Calculated properties

DFT (r2SCAN) gives CuPSe in Pnma a lowest plasmon energy of 18.58 eV and a hyperbolic window width of 0.00 eV.